DFT results

- tetragonal Ti<sub>5</sub>Ru<sub>4</sub>Au [P4/mmm]: r2SCAN unscreened plasma energy of the conduction electrons 3.74 eV, lowest bare plasma energy over all polarisations 2.68 eV, lowest plasmon energy 11.35 eV, absorptance averaged over the solar spectrum in the opaque limit 43 %, daylight transmittance of a 10 nm film 14 %, spectral width of the hyperbolic regime 0.00 eV
- tetragonal KMgAs [P4/nmm]: r2SCAN+rVV10 K 3p electron count per atom (filled states) 6.0, centre of gravity of the occupied K 3p states with respect to the top of the valence band -14.38 eV, As 4s electron count per atom (filled states) 1.8, centre of gravity of the occupied As 4s states with respect to the top of the valence band -9.55 eV, As 4p electron count per atom (filled states) 4.9, centre of gravity of the occupied As 4p states with respect to the top of the valence band -1.40 eV
- orthorhombic BaAu<sub>4</sub>Si [Cmcm]: r2SCAN L* value 81, redness (a*) 1, CIELAB b* 6, chroma (C*<sub>ab</sub>) 6
- tetragonal Rb<sub>2</sub>WI<sub>2</sub>Br<sub>4</sub> [I4/mmm]: r2SCAN+U+rVV10 first-neighbor distance r(W–Br) 2.54 Å, first-neighbor distance r(W–I) 2.80 Å, first-neighbor distance r(Rb–I) 3.74 Å